Computed values

| crystal | space group | system | functional | result |
|---|---|---|---|---|
| NaBiPb2O6 | C2/m | - | DFT-HSE06 | calculated direct gap Eg,dir 1.805 eV; orientationally averaged effective hole mass (harmonic average) 1.801 m_e |
| C6H5I2N | P212121 | +2% biaxial (010) strain at constant perpendicular cell length | r2SCAN+D3(BJ) | mean distance to the closest neighbouring atom 1.279 Å; min. H–1NN distance 1.012 Å; distance from hydrogen to the furthest atom in its first coordination sphere 1.085 Å |
| Ba3OS2 | P-3m1 | ordering with P3m1 symmetry, 17% of pairs unlike | DFT (LDA) | average electron effective mass 0.44 m_e |
| Ge2H8NO2P | P21/c | - | HSE06+D3 | calculated energy band gap 4.5 eV |